First-principles data

Compound & Space group & Method & Remark & E_form [eV per atom] \\
\hline
tetragonal NiPtCu8 & P4/m & optB86b-vdW & doubtful: it includes the strain energy of another functional's geometry & -0.04 \\
tetragonal Pt2CdGa & P4/mmm & DFT-PBEsol & - & -0.50 \\
monoclinic Ta3VC2 & Pm & SCAN & doubtful: it includes the strain energy of another functional's geometry & -0.58 \\
Ti2GaN & P63/mmc & SCAN+rVV10 & doubtful: it includes the strain energy of another functional's geometry & -1.40 \\
SnSi2Ge3 & P3m1 & MS-B86bl & - & 0.10 \\
orthorhombic Zn2CdHgS3Se & Amm2 & DFT-r2SCAN & - & -0.71 \\
rhombohedral ScMnFe3Co & R3m & DFT-PBEsol & - & -0.09 \\
orthorhombic YZrAg2 & Amm2 & DFT-r2SCAN & - & -0.08 \\
CaPbCl2I2 & P-1 & r2SCAN+rVV10 & - & -1.82 \\
tetragonal HfTiGe & I4/mmm & DFT-HSE06 & - & -0.72 \\
Ga3AlAs4 & Amm2 & DFT-r2SCAN & - & -0.50 \\
monoclinic MgAs3P & Pc & PET-MAD-S 1.6+D3(BJ) (machine-learned potential) & - & -0.31 \\
orthorhombic CsLiAu2F8 & Imm2 & DFT (LDA) & doubtful: it includes the strain energy of another functional's geometry & -1.83 \\
cubic Ti2RuCu & Fm-3m & DFT (LDA) & - & -0.36 \\
hexagonal La2AgZn3 & P-6m2 & DFT-HSE06 & - & -0.34 \\
tetragonal InGaAl2P4 & P-42m & DFT-r2SCAN & - & -0.58 \\